Simulation summary

Ta-terminated rock-salt TaN(111), 3 atomic planes thick, sandwiched between CsCl-type NiAl(110), layers named in order from the bottom, domain matching 8:11:8 in surface cells, strain within 2.4%, close-packed rows offset in azimuth by 8° then 8° relative to the preceding layer / DFT-PBEsol (remark: the same calculation in r2SCAN missed its lab check; an idealized interface) / adhesive work between TaN and the NiAl above it: 4.14 J m-2
5-layer stack of BN in Ab Bc Cb Ac Cb stacking, site letters run upward through the stack, cations lowercase and anions uppercase / HSE06 on r2SCAN+rVV10 geometries (remark: not checked against measurements) / VB edge position at K relative to E$_{vac}$ on the upper side: -6.514 eV / fraction of the VBM state localized on layer 1 from the bottom: 100 % / fraction of the VBM state localized on layer 2 from the bottom: 0.00 % / fraction of the VBM state localized on layer 3 from the bottom: 0.00 % / fraction of the VBM state localized on layer 4 from the bottom: 0.00 % / fraction of the VBM state localized on layer 5 from the bottom: 0.00 %
the reaction Ti(N(CH3)2)2(C2H4)Cl* → Ti(N(CH3)2)2Cl* + C2H4* on Al-terminated Al3Ti(110) / harmonic transition-state theory on r2SCAN+rVV10//rev-vdW-DF2 (remark: the same calculation in rev-vdW-DF2 missed its lab check on barriers; DFT didn't follow the whole path) / log10(k$_1$/s⁻¹), forward step, T = 200 °C: 6.7 / log10(k$_1$/s⁻¹), forward step, T = 300 °C: 7.8 / log10(k$_1$/s⁻¹), forward step, T = 400 °C: 8.6 / 300 °C reverse rate constant per site at unit coverages, log10(k/s⁻¹): 5.6
aqueous [Mg(OH)$_2$(H$_2$O)$_4$] complex, distorted octahedral structure, 2S + 1 = 1 / B3LYP-D4/C-PCM with no outer waters / O-H bond distance (most positive H): 0.970 Å / vibrational zero-point energy: 316.6 kJ mol⁻¹ / coordination number of Mg: 6
the aqueous equilibrium [Co(H2O)6]²⁺ + F⁻ ⇌ [CoF(H2O)5]⁺ + H2O / LC-ωPBE-D3(BJ)/SMD//B3LYP-D4 with no outer waters (remark: the same calculation in ωB97M-V/SMD missed its lab check; the method's mean absolute error on like measurements is 8.8 log units) / lg K for complex formation at 25 °C: 12.8
isolated neutral Y–In atom pair, head-on approach along the lowest potential curve found, at the stated c.m. energy / scalar-relativistic LDA (remark: not checked against measurements) / distance of closest approach at 1000 eV: 0.690 Å / distance of closest approach at 3000 eV: 0.4863 Å
single layer of In$_2$S$_3$ adopting an α-In$_2$Se$_3$-type lattice, biaxial strain: -2%, polarization reversal: uniform, lattice: fixed / r2SCAN+rVV10 (remark: not checked against measurements; rough) / barrier out of a deeper well on the path: 97 meV per 5-atom cell
CH3NH2 adsorbed on Ru(10-11) / optB88-vdW//rev-vdW-DF2 (remark: the same calculation in rev-vdW-DF2 missed its lab check) / adsorption energy (negative values indicate binding): -1.44 eV / E$_f$ [CH$_4$(g)/NH$_3$(g)/H$_2$(g) reference]: -0.41 eV
an O vacancy with added 2 H near the interface of amorphous HfO2 on amorphous SiO2, 0.3 Å into the amorphous HfO2 from interface 1 / TASK (remark: one site in one model; one charge is only metastable; the glass itself may hold the carrier; the passivant doesn't stay bonded at the defect; the same calculation in HSE06 missed its lab check) / defect level (+3/+2) above E$_V$ of a-HfO$_2$: -0.62 eV
a bilayer of MoSSe (Se-Mo-S from the bottom) on MoSSe (S-Mo-Se from the bottom) in AbA BcB stacking, sites lettered from the bottom, anions in capitals, doped by two symmetric gates, carriers at 300 K, atoms held fixed / DFT (LDA) (remark: not checked against measurements) / fraction of holes in layer 1 from the bottom at p = 3×10¹³ cm⁻²: 0.46 / fraction of holes in layer 2 from the bottom at p = 3×10¹³ cm⁻²: 0.54 / fraction of holes in layer 1 from the bottom at p = 1×10¹³ cm⁻²: 0.45 / fraction of holes in layer 2 from the bottom at p = 1×10¹³ cm⁻²: 0.55 / fraction of holes in layer 1 from the bottom at p = 0.3×10¹³ cm⁻²: 0.45 / fraction of holes in layer 2 from the bottom at p = 0.3×10¹³ cm⁻²: 0.55
HfO$_2$ (amorphous) between the (0001) faces of two ruthenium electrodes, Hf atom (bonded to 5 O at 2.09 to 2.15 Å and 2 Ru at 2.86 to 3.27 Å; 2.0 Å from the defect's centre; 2.6 Å into the amorphous HfO2 from the electrode's outer plane) at an O vacancy (2.2 Å into the amorphous HfO2 from the electrode's outer plane) in a stack / r2SCAN ΔSCF (remark: atoms' shifts narrowly missed their lab check; one small model of the interface; the stack has a lower, rebuilt form; includes a wider rearrangement of the stack; a final state screened by an electron from the metal, up to 1 eV under the poorly screened one; the oxide's binding energies are probably too high) / ΔBE (Hf 4f, Fermi-referenced solid minus vacuum-referenced HfF$_4$ gas): -9.26 eV
O-vacancy defect near the interface of an amorphous HfO$_2$ film on amorphous InGaZn$_4$O$_7$, 1.0 Å into the amorphous HfO2 from interface 1, total charge +1, reaction: H in the O vacancy → the vacancy + H on a nearby anion / r2SCAN + harmonic transition-state theory (remark: one path at one site in one model; only H's modes are counted; no tunnelling; not checked against measurements) / forward H/D kinetic isotope effect at 125 °C: 2.0 / forward H/D kinetic isotope effect at 400 °C: 1.7
HfSi2 (Cmcm), interstitial Hf / r2SCAN + transition-state theory with r2SCAN vibrations (remark: this method missed its lab check on diffusion in compounds; its lowest form is Hf on Si's site plus Si interstitial; a lower path may exist) / log₁₀ of the defect's own diffusivity parallel to a (cm²/s, not multiplied by defect concentration) at 300 °C: -12.4
rhombohedral ZnInGaO$_4$ (R3m, rhombohedral), substitutional Y on the Ga site, ordered cell, neutral defect / DFT-PBEsol / Y–O interatomic distance (3 closest O neighbours): 2.11 Å / harmonic yttrium–oxygen stretch constant for the 3 closest oxygen atoms: 10.9 eV/Å² / 4th shortest Y–O interatomic distance: 2.17 Å / spring constant along the line from yttrium to the 4th closest oxygen atom: 6.6 eV/Å² / 5th shortest Y–O interatomic distance: 2.19 Å / spring constant along the line from yttrium to the 5th closest oxygen atom: 6.3 eV/Å²
decomposition of adsorbed Ti(HBr)NBr$_2$ to adsorbed TiNBr$_2$ and adsorbed HBr on N/Ti-terminated TiN(100) / r2SCAN+rVV10//rev-vdW-DF2 (remark: the same calculation in rev-vdW-DF2 missed its lab check; a bond is so stretched that an adsorbate may be little more than its pieces; freeing the products takes more than this barrier; a reactant or product has no intact minimum) / intrinsic activation energy of the surface step, from the adsorbed reactant: 0.05 eV
carbon-doped oxide (SiCOH) with two CH3 for every three Si (amorphous Si$_{27}$C$_{18}$O$_{45}$H$_{54}$ model), one Xe atom, lowest-energy interstitial site of one cell, centre 2.63 Å from the nearest pristine host atom, shortest contact with the host Xe···H 2.97 Å / rev-vdW-DF2 on r2SCAN+rVV10 geometries (remark: not checked against measurements; the glass is a bond-switching model) / solution energy E$_{sol}$ (gas-phase reference, negative = bound): 0.01 eV